Computed values

We ran r2SCAN+rVV10 on r2SCAN geometries on amorphous Al₃O₃N with one added Zn atom (Fermi level at mid-gap) (remark: not checked against measurements; a learned potential made the glass) and found that its most stable charge state is 2 e.
We ran optB88-vdW//rev-vdW-DF2 on CH3NC(C)O adsorbed on Ru(10-11) (remark: the same calculation in rev-vdW-DF2 missed its lab check) and found that its formation energy relative to CH₄(g), H₂O(g), NH₃(g) and H₂(g) is 2.69 eV.
We ran transition-state theory on rev-vdW-DF2//r2SCAN+rVV10 on the reaction O-H* + Hf(MeCp)2Me(OMe) → O-Hf(MeCp)2Me* + MeOH (Hf(MeCp)2Me(OMe) = methoxo(methyl)bis(methylcyclopentadienyl)hafnium) on non-crystalline HfO₂ with 6.7 surface OH groups per square nanometer (1.19 nm² cell, gas at 10 Pa) (remark: this method missed its lab check on sticking probabilities; a lower path may exist; one patch of a glass that a learned potential made) and found that its Ea(from adsorbed state, 250 °C) in the Arrhenius rate law is 0.84 eV, its log10 of the rate constant from the adsorbed state in s⁻¹ at 250 °C is 3.3, its log10(k_rev/s⁻¹) at 250 °C is 10.5 and its log10 of the reactive uptake coefficient at 250 °C is -4.4.
When the aqueous conversion of [Ce(H2PO4)(H2O)8]³⁺ (tricapped trigonal prismatic, singlet, ligand bound by 1 phosphoryl O, protonated at phosphoryl O ×2) to [Ce(H3PO4)(OH)(H2O)6]³⁺ (square antiprismatic, singlet, ligand bound by 1 phosphoryl O, protonated at phosphoryl O ×3) (balanced by liquid water; ligand, in any protonation state: phosphate) is calculated with r2SCAN-D4/SMD//B3LYP-D4 with no outer waters (remark: not checked against measurements), the ΔG°(25 °C) is 3.1 kJ mol⁻¹.